Computed values

1. free-standing (1̄01) slab of monoclinic (P21/c) Hf₀.₅Zr₀.₅O₂ with 8 cation layers, Hf and Zr in alternate planes, with 1 HF taken up on each face per 35 Å² cell: one-shot HSE06 on r²SCAN+rVV10 orbitals and geometries (remark: not checked against measurements; sensitive to the arrangement of H; the k-mesh can miss a band edge) EA (bulk band edge, mean of both faces) 2.91 eV